First-principles data

Formula	Case	Theory	Remark	Out-of-plane electric field in the film (negative if it opposes the polarization) [MV/cm]
polar Pca2_1 Hf₀.₅Zr₀.₅O₂(111) slab between the (0001) faces of two rhenium electrodes shorted together	6 cation layers, ordered alloy, hcp Re strained to match the film, abrupt interfaces, single domain, polarization referenced to cubic fluorite	LDA on r²SCAN+rVV10 geometries	not checked against measurements	0.9
a shorted capacitor of wurtzite Zn0.67Mg0.33O (0001) between Cu(111) electrodes	8 cation planes thick, ordered alloy with zigzag chains of the rarer cation, fcc Cu strained to fit the film, abrupt single-domain model	RPBE on r²SCAN+rVV10 geometries	not checked against measurements; a band edge is near the Fermi level in r2SCAN+rVV10, so carriers may spill into the film	1.7
a shorted capacitor of tetragonal (P4mm) KNbO3 (001) between Ir-ended IrAl(001) electrodes	16 cation planes thick, ending in NbO2 below and KO above, CsCl-type IrAl strained to fit the film, abrupt single-domain model, polarized toward the top interface, reached by spontaneous reversal from the opposite polarity	PBEsol on r²SCAN+rVV10 geometries	not checked against measurements; the electrode is strained by up to 6.1%; sensitive to the k-mesh; carriers spilled into the film in r2SCAN+rVV10, so barriers and fields reflect a pinned band edge, not the interface	-1.2
polar Pca2_1 Hf₀.₅Zr₀.₅O₂(001) slab between the (110) faces of two tungsten electrodes shorted together	film 8 cation planes thick, ordered alloy, bcc W coherently strained to the film, abrupt single-domain model, polarization relative to cubic fluorite, Ta for every outermost cation and 1/2 O added per outermost cation at the top interface, polarized away from the top interface	TASK on r²SCAN+rVV10 geometries	not checked against measurements	-0.1
FE Hf₀.₅Zr₀.₅O₂(001) (Pca2_1) between (001)-oriented rhodium plates with no voltage across them	8 cation layers, ordered cation arrangement, fcc rhodium pseudomorphic to the film, single ferroelectric domain, abrupt junctions, P relative to centrosymmetric cubic fluorite	r²SCAN+rVV10	not checked against measurements; the electrode is strained by up to 6.2%; an electrode reconstructed	3.8
(0001)-oriented wurtzite-type AlN between Ru(0001) electrodes at zero bias	8 cation planes thick, hcp Ru strained to fit the film, abrupt single-domain model, with 1/3 H added for each outermost cation at its top interface, polarized toward the top interface	LDA on r²SCAN+rVV10 geometries	not checked against measurements	0.7
shorted metal-ferroelectric-metal structure of Pca2_1 HfO₂(001) with Ti-terminated TiN(111) as top and bottom electrodes	8 cation planes thick, rock-salt TiN strained to fit the film, abrupt single-domain model, polarization counted from cubic fluorite, with 1 O removed for each outermost cation at its top interface, polarized toward the top interface	PBEsol on r²SCAN+rVV10 geometries	not checked against measurements	-3.1
wurtzite Ga₀.₆₇Sc₀.₃₃N(0001) sandwiched between short-circuited Zr-terminated ZrB₂(0001) electrodes	8 cation monolayers (ML), ordered zigzag-chain arrangement of the rarer cation, AlB₂-type ZrB₂ lattice-matched to the film by strain, one domain	PBEsol on r²SCAN+rVV10 geometries	not checked against measurements; an interface reacted; carriers spilled into the film in r2SCAN+rVV10, so barriers and fields reflect a pinned band edge, not the interface	9.4
short-circuited TiN(111)/wz-Al₀.₆₇Sc₀.₃₃N(0001)/TiN(111) heterostructure with each electrode terminated by its Ti plane	8 cation planes thick, ordered alloy with zigzag chains of the rarer cation, rock-salt TiN strained to fit the film, single domain, with Si in place of all the outermost cations at its top interface, polarized away from the top interface	TASK on r²SCAN+rVV10 geometries	not checked against measurements; the electrode is strained by up to 5.6%; an interface reacted; carriers spilled into the film in r2SCAN+rVV10, so barriers and fields reflect a pinned band edge, not the interface	14.6
shorted metal-ferroelectric-metal structure of Pca2_1 Hf₀.₅Zr₀.₅O₂(001) with N-terminated TiN(111) as top and bottom electrodes	t_FE = 10 cation layers, ordered cations, B1-TiN strained to the FE lattice, abrupt monodomain model, P vs. cubic fluorite	RPBE on r²SCAN+rVV10 geometries	not checked against measurements; an electrode reconstructed	7.0
a shorted capacitor of wurtzite AlN (0001) between Pt(111) electrodes	8 cation planes thick, fcc Pt strained to fit the film, abrupt single-domain model, with 1 N added for each outermost cation at its top interface, polarized toward the top interface	LDA on r²SCAN+rVV10 geometries	not checked against measurements; an electrode reconstructed	-6.1
polar Pca2_1 ZrO₂(001) slab between the (110) faces of two molybdenum electrodes shorted together	8 cation planes thick, bcc Mo strained to fit the film, abrupt single-domain model, polarization counted from cubic fluorite, with 1 O removed for each outermost cation at its top interface, polarized away from the top interface	RPBE on r²SCAN+rVV10 geometries	not checked against measurements	1.1
polar Pca2_1 Hf₀.₅Zr₀.₅O₂(001) slab between the (110) faces of two silver electrodes shorted together	8 cation layers, ordered cation arrangement, fcc silver pseudomorphic to the film, single ferroelectric domain, abrupt junctions, P relative to centrosymmetric cubic fluorite	LDA on r²SCAN+rVV10 geometries	not checked against measurements; the electrode is strained by up to 6.8%; an electrode reconstructed	-2.9
a shorted capacitor of polar (Pca21) Hf0.5Zr0.5O2 (001) between Mo(110) electrodes	8 cation planes thick, ordered alloy, bcc Mo strained to fit the film, abrupt single-domain model, polarization counted from cubic fluorite, with Sr in place of all the outermost cations and 1 O removed for each outermost cation at its top interface, polarized away from the top interface	RPBE on r²SCAN+rVV10 geometries	not checked against measurements	-4.0
a shorted capacitor of polar (Pca21) HfO2 (001) between W(110) electrodes	8 cation planes thick, bcc W strained to fit the film, abrupt single-domain model, polarization counted from cubic fluorite, with 1/2 O removed for each outermost cation at its top interface, polarized away from the top interface	LDA on r²SCAN+rVV10 geometries	not checked against measurements	2.9
short-circuited NiAl(001)/wz-Zn₀.₆₇Mg₀.₃₃O(0001)/NiAl(001) heterostructure with each electrode terminated by its Ni plane	8 cation layers thick, ordered alloy with zigzag minority-cation chains, CsCl-type NiAl strained to match the film, abrupt interfaces, single domain	PBEsol on r²SCAN+rVV10 geometries	not checked against measurements; a band edge is near the Fermi level in r2SCAN+rVV10, so carriers may spill into the film	2.2
a shorted capacitor of tetragonal (P4mm) KNbO3 (001) between Ru-ended RuAl(001) electrodes	16 cation planes thick, ending in NbO2 below and KO above, CsCl-type RuAl strained to fit the film, abrupt single-domain model, polarized toward the top interface	RPBE on r²SCAN+rVV10 geometries	not checked against measurements; the electrode is strained by up to 5.8%; sensitive to the k-mesh; carriers spilled into the film in r2SCAN+rVV10, so barriers and fields reflect a pinned band edge, not the interface	-2.2
tetragonal P4mm BaTiO₃(001) ferroelectric capacitor with Al(001) electrodes under short-circuit boundary conditions	17 cation planes thick, ending in BaO, fcc Al strained to fit the film, started as one domain, polarity named as it started	TASK on r²SCAN+rVV10 geometries	not checked against measurements; the film split into two opposed domains, so its polarization and field are only means; an electrode reconstructed; sensitive to spin; carriers spilled into the film in r2SCAN+rVV10, so barriers and fields reflect a pinned band edge, not the interface; rough, as the potential in the film isn't linear	-0.1
shorted metal-ferroelectric-metal structure of Pca2_1 ZrO₂(001) with Ti-terminated TiN(111) as top and bottom electrodes	8 cation layers, rock-salt TiN strained to match the film, abrupt interfaces, single domain, polarization referenced to cubic fluorite	LDA on r²SCAN+rVV10 geometries	not checked against measurements; a band edge is near the Fermi level in r2SCAN+rVV10, so carriers may spill into the film	-2.4
polar Pca2_1 Hf₀.₅Zr₀.₅O₂(001) slab between the (0001) faces of two ruthenium electrodes shorted together	8 cation layers, ordered alloy, hcp Ru strained to match the film, abrupt interfaces, single domain, polarization referenced to cubic fluorite	r²SCAN+rVV10	not checked against measurements; the electrode is strained by up to 5.9%	2.7